Simulation summary

PBEsol on HSE06 geometries predicts that F on N's site next to Fe on Ga's site in wurtzite GaN [P63mc] (charge +2, spin 5/2, about Cs symmetry, nucleus: Ga with 4 N at 1.93 to 1.97 Å, 3.1 Å from the atom with the most spin, mean of 2 alike) has a ⁶⁹Ga quadrupolar coupling constant CQ of 11.1 MHz and a site spin magnetisation (Voronoi-cell integration) of 0.015 electrons.